First-principles data

Within TASK, a sulfur substitutional on chlorine (S_Cl) (site 2 of 2) in ClRb [No. 160] (sublattice concentration 1/14) is found to have a net spin magnetisation per cell of 0.993 Bohr magnetons.

A neutral Mg-on-Si antisite in MgAg2SiS4 [I-42m] (32-atom cell) was studied in LDA (remark: doubtful: the moment doesn't fit the electron count, so bands are partly filled on this k-mesh), where its net spin magnetisation per cell equals 0.756 Bohr magnetons and its largest local magnetic moment (spin contribution) equals 0.072 Bohr magnetons.

Within r2SCAN, a neutral nitrogen interstitial (N_i) in Ba6PdSr2 [No. 225] (cell size N_atoms = 36) (remark: doubtful: the moment doesn't fit the electron count, so bands are partly filled on this k-mesh) is found to have a net spin magnetisation per cell of 2.263 Bohr magnetons and a largest local magnetic moment (spin contribution) of 0.038 Bohr magnetons.

Within r2SCAN, a mercury substitutional on sodium (Hg_Na) (site 3 of 3) in Cl6InNa3 [No. 146] (sublattice concentration 1/9) is found to have a net spin magnetisation per cell of 1 Bohr magnetons and a largest local magnetic moment (spin contribution) of 0.435 Bohr magnetons.

The neutral mercury vacancy (V_Hg) (site 5 of 5) in Hg5Te6Zn [No. 156] (cell size N_atoms = 48) was studied in TM (remark: doubtful: the moment doesn't fit the electron count, so bands are partly filled on this k-mesh), where its net spin magnetisation per cell equals 1.121 Bohr magnetons and its largest local magnetic moment (spin contribution) equals 0.067 Bohr magnetons.

Within HISS, the neutral strontium vacancy (V_Sr) (site 2 of 2) in Fe2O9SnSr3 [No. 147] (cell size N_atoms = 45) is found to have a net spin magnetisation per cell of 22 Bohr magnetons and a largest local magnetic moment (spin contribution) of 3.936 Bohr magnetons.

A silicon substitutional on nickel (Si_Ni) in BaNiO2 [No. 63] (sublattice concentration 1/8) was studied in r2SCAN+rVV10, where its net spin magnetisation per cell equals 2 Bohr magnetons and its largest local magnetic moment (spin contribution) equals 0.985 Bohr magnetons.

Hf substituting for Ta in GdTaO4 [P2/c] (25% Hf) was studied in PBEsol+U, where its net spin magnetisation per cell equals 27.05 Bohr magnetons and its largest local magnetic moment (spin contribution) equals 6.847 Bohr magnetons.

Within HSE06+D3(BJ), an antimony substitutional on tellurium (Sb_Te) in GaInSTe [No. 187] (sublattice concentration 1/8) (remark: doubtful) is found to have a net spin magnetisation per cell of 0.000 Bohr magnetons and a largest local magnetic moment (spin contribution) of 0.000 Bohr magnetons.

Within r2SCAN+D3(BJ), a phosphorus substitutional on selenium (P_Se) in GeSe2 [No. 12] (sublattice concentration 1/24) is found to have a net spin magnetisation per cell of 1 Bohr magnetons and a largest local magnetic moment (spin contribution) of 0.457 Bohr magnetons.

Within rVV10, the neutral selenium vacancy (V_Se) (site 3 of 3) in Hf2S5Se3Sn2 [No. 6] (cell size N_atoms = 24) (remark: doubtful: the moment doesn't fit the electron count, so bands are partly filled on this k-mesh) is found to have a net spin magnetisation per cell of 1.288 Bohr magnetons and a largest local magnetic moment (spin contribution) of 0.137 Bohr magnetons.

Within r2SCAN+rVV10, a nitrogen substitutional on oxygen (N_O) (site 3 of 3) in O6Sn5 [No. 14] (with 4.17% nitrogen) (remark: doubtful: the moment doesn't fit the electron count, so bands are partly filled on this k-mesh) is found to have a net spin magnetisation per cell of 0.884 Bohr magnetons and a largest local magnetic moment (spin contribution) of 0.187 Bohr magnetons.